DFT results

r²SCAN+rVV10 predicts that a CuInP2S6-type monolayer of AgBiP2Se6 at the transition state of uniform reversal with its dipole opposite to the polar form's (upward-polarized state, vertical D/ε0 field applied, sign positive up, ionic positions fixed) (remark: not checked against measurements) has an energy relative to its polar form at -2 V/nm of -2.9 meV per 10-atom cell, an energy relative to its polar form at -1 V/nm of -0.88 meV per 10-atom cell, an energy relative to its polar form at -0.4 V/nm of 0.31 meV per 10-atom cell, an energy relative to its polar form at 0 V/nm of 1.11 meV per 10-atom cell, an energy relative to its polar form at 0.4 V/nm of 1.89 meV per 10-atom cell and an energy relative to its polar form at 1 V/nm of 3.06 meV per 10-atom cell.